crystal  case  method  remark  quadrupole coupling C_Q of ¹⁷O [MHz]
amorphous phase of InGaZnO4 (270 K/ps quench)  O atom (bonded to 2 In and 2 Ga; 3.42 Å from the defect) at an O vacancy (charge +2; the missing O was bonded to 1 In, 1 Ga and 2 Zn; nearest metals In at 2.4 Å, Zn at 2.4 Å, Ga at 2.6 Å, Zn at 3.0 Å and Zn at 3.2 Å)  HSE06 on r2SCAN geometries  such values missed their lab check; a learned potential made the glass; the sign means little, as η is near 1  3.84